Simulation summary

PET-OMat-S (machine-learned potential) predicts that tetragonal Hf5SiN8 [#82] has a lowest zone-center optical phonon frequency (negative if imaginary) of 15.96 1/cm.

Stillinger-Weber (force field) predicts that hexagonal Cd2SSe [#186] has a lowest zone-center optical phonon frequency (negative if imaginary) of 53.33 1/cm.

PET-MAD-S 1.6+D3(BJ) (machine-learned potential) predicts that rhombohedral In2GaAl2P5 [#160] has a lowest zone-center optical phonon frequency (negative if imaginary) of 43.52 1/cm.

PBE predicts that CuAu-type NaBi (pressure: 1 GPa) has a lowest zone-center optical phonon frequency (negative if imaginary) of 109.7 1/cm.

GFN1-xTB (tight binding) predicts that 2H-SiGe ((11-20) in-plane biaxial strain of +2.4%) has a lowest zone-center optical phonon frequency (negative if imaginary) of 66.71 1/cm.

PBE gives B4 MgO ((10-10) in-plane biaxial strain of +2%) a lowest zone-center optical phonon frequency (negative if imaginary) of 175.9 1/cm and a mean clamped-ion dielectric constant of 3.001. Experiment gives unstrained MgO (phase not stated) an electronic permittivity of 2.95 (square of refractive index, labelled sodium D line).

PET-OMat-S (machine-learned potential) gives rhombohedral CdZnNI [#160] a lowest zone-center optical phonon frequency (negative if imaginary) of 14.08 1/cm.

optB88-vdW predicts that fluorite-type CoSi2 [Fm-3m] has a lowest zone-center optical phonon frequency (negative if imaginary) of 314.5 1/cm.